Simulation summary

[HSE06] alpha-quartz SiO₂ (space group P3₂21), Oᵢ-Ge_Si complex, +2 charge state, S = 1, near-C1 symmetry: N↑ − N↓ summed over all Ge atoms = 0.00 electrons, N↑ − N↓ summed over all O atoms = 1.98 electrons, N↑ − N↓ summed over all Si atoms = 0.02 electrons
[PBEsol on HSE06 geometries] beta-Si3N4 (space group P63/m), Ge on Si's site next to interstitial O, charge -1, spin 1/2, about C1 symmetry (remark: this charge is never the stable one): N↑ − N↓ summed over all Ge atoms = 0.00 electrons, N↑ − N↓ summed over all N atoms = 0.34 electrons, N↑ − N↓ summed over all O atoms = 0.66 electrons, N↑ − N↓ summed over all Si atoms = 0.00 electrons
[PBEsol on HSE06 geometries] rutile GeO2 (space group P42/mnm), N on O's site next to interstitial H, charge +1, spin 1/2, about Cs symmetry: N↑ − N↓ summed over all Ge atoms = -0.02 electrons, N↑ − N↓ summed over all H atoms = 0.00 electrons, N↑ − N↓ summed over all N atoms = 0.77 electrons, N↑ − N↓ summed over all O atoms = 0.24 electrons
[r2SCAN on HSE06 geometries] zinc-blende Si₀.₅Ge₀.₅ (space group F-43m), v_Si-v_Ge complex, atomically ordered alloy, nearly Cs-symmetric defect with q = +1 and S = 1/2: N↑ − N↓ summed over all Ge atoms = 0.39 electrons, N↑ − N↓ summed over all Si atoms = 0.61 electrons